Calculated properties

an O vacancy with added H near the interface of orthorhombic Hf0.5Zr0.5O2(100) on amorphous SiO2 (1.8 Å into the orthorhombic Hf0.5Zr0.5O2 from interface 1) was studied in HSE06 (remark: one site in one model; a metastable level; the passivant doesn't stay bonded at the defect; a nearby site is lower; a lower state of another sort isn't counted; includes a wider rearrangement of the stack; its depth differs with its charge; this method missed its lab check), where its defect charge transition energy (+3/+2) above the valence band edge of orthorhombic Hf₀.₅Zr₀.₅O₂ equals 4.36 eV.
Within BEEF-vdW on rescaled rev-vdW-DF2 geometries, oxygen ingress at the stepped (10-15) face of ruthenium (14.8 O/nm² (15/cell), weakest-bound adatom, surface → subsurface (≤ 2.15 Å deep), most stable site of each, rest on the surface) (remark: not checked against measurements; the highest saddle may be that of a move along the surface) is found to have an energy barrier for the entire pathway, neglecting zero-point vibrational energy of 2.12 eV.
HNMe2 adsorbed on InP(100)-(2×2), ending in P dimers with one H each (undissociated, 0.72 molecules/nm²) was studied in rev-vdW-DF2//r2SCAN+rVV10 (remark: not checked against measurements), where its E_ads (negative for stable adsorption) equals -0.54 eV.
The point defect Sc(Si) in zincblende SiC (total magnetic moment 1 μB for q = 0 and 0 μB for q = -1) was studied in r2SCAN (remark: this method missed its lab check), where its (0/-) charge transition level above the VBM equals 0.29 eV and its (0/-) charge transition level below the CBM equals 1.44 eV. In experiments on SiC (6H, P63mc), the defect level above the valence band is 0.24 eV (for Sc, acceptor, first of two levels, thermal ionisation energy). In experiments on SiC (phase not stated), the defect level above the valence band is 0.5 eV (for Sc, acceptor, thermal activation energy at low concentration).
Within DLPNO-CCSD(T)/CBS//B3LYP-D4 plus ωB97M-V/SMD solvation, the Si–H bond-breaking reaction of the model silicon cluster Si(SiH₃)₂(OH)-H with OH⁻ in water (extra explicit waters: 3, etchant: 1 M, mechanism: associative) (remark: this method missed its lab check; rough, as its top isn't a saddle) is found to have a base-10 logarithm of the per-bond Eyring rate in s⁻¹ at 25 °C and an etchant concentration of 1 mol L⁻¹ of 1.5.
gaseous LaCl2(OSiMe3) (name: dichloro(trimethylsiloxo)lanthanum) was studied in binary-encounter-Bethe (BEB) theory on Hartree-Fock orbitals with an ωB97M-V threshold (remark: not checked against measurements), where its peak total electron-impact ionisation cross-section equals 24.3 Å² and its position of the maximum in the electron ionisation cross-section equals 72 eV.
Within r2SCAN+rVV10, a wurtzite Al₀.₆₇Sc₀.₃₃N(0001) thin-film capacitor with its top and bottom Rh(111) electrodes shorted together (8 cation planes thick, ordered alloy with zigzag chains of the rarer cation, fcc Rh strained to fit the film, abrupt single-domain model, polarized from bottom to top, with one N moved from the film's outermost layer into the electrode at the bottom interface, one per 83 Å², neutral cell, planes counted from the interface that the polarization points away from) (remark: not checked against measurements) is found to have a g(E_F) for cation layer 1 of 0.032 per eV per cation, a g(E_F) for cation layer 2 of 0.0046 per eV per cation, a g(E_F) for cation layer 3 of 0.00051 per eV per cation, a g(E_F) for cation layer 4 of 0.00011 per eV per cation, a g(E_F) for cation layer 5 of 0.00030 per eV per cation and a g(E_F) for cation layer 6 of 0.0013 per eV per cation.
Within harmonic transition-state theory on optB88-vdW//rev-vdW-DF2, CF₃* dissociation to CF₂* + F* at the (100) surface of iridium (remark: the same calculation in rev-vdW-DF2 missed its lab check on barriers) is found to have a log10 of the forward rate constant in s⁻¹ at 200 °C of 10.0, a log10 of the forward rate constant in s⁻¹ at 300 °C of 10.4, a log10 of the forward rate constant in s⁻¹ at 400 °C of 10.8 and a 300 °C reverse rate constant per site at unit coverages, log10(k/s⁻¹) of 7.1.
The reaction Si-N + HCl → Si-Cl + H-N of one molecule with one Si-N bond in silicon-rich hydrogenated amorphous silicon nitride (SiN:H) with 13% H (modelled as Si52N56H16) (at one 1.71 Å bond picked as typical, with the attacked Si bonded to 4 N, and the leaving N to 3 Si at angles of 105° and 117° to the bond) was studied in rev-vdW-DF2 on r2SCAN+rVV10 geometries (remark: not checked against measurements; the glass is a bond-switching model), where its energy of the pre-reaction complex relative to the gas-phase molecule and the bare glass equals -0.01 eV.
an extra Ge atom in amorphous SiBCN with 8% H (charge 0, mean over cells) was studied in r2SCAN (remark: the glass is a bond-switching model; the guest binds to a flaw of the glass in some cells), where its q_Bader(Ge) at the starting point of migration equals 0.87 e, its total spin moment at the initial state (IS) of the hop equals 0.0 Bohr magnetons, its d_min(Ge–X), X = any atom, migration initial state equals 1.99 angstrom and its glass strain energy at the initial minimum of the migration path equals -0.01 eV.
Within harmonic transition-state theory on rev-vdW-DF2, the reaction [CH3][N]1[SiH]2[N]([CH3])[C]12[CH3]* → cyclo[C(CH3)(NCH3)N(CH3)SiH]* on Ni(111) (remark: this method missed its lab check on barriers; it probably has a faster way to split; only an estimate, as no saddle converged) is found to have a log10 of the forward rate constant in s⁻¹ at 200 °C of 0.5, a log10 of the forward rate constant in s⁻¹ at 300 °C of 2.3, a log10 of the forward rate constant in s⁻¹ at 400 °C of 3.6, a log10 of the reverse rate constant in s⁻¹ at 300 °C of 13.1 and a log10 γ at 300 °C, γ = reaction probability per gas-surface collision of 0.0.
Ge(Al)-V(N) in Al1 N1 (spin magnetic moments of 0 and 1 μB in charge states 0 and -1, respectively, metastable in charge state 0) was studied in HISS (remark: one charge is never the lowest (negative U)), where its mass-weighted displacement ΔQ between charge states 0 and -1 equals 1.55 amu^½ Å and its largest atomic displacement between the 0 and -1 charge states equals 0.17 angstrom.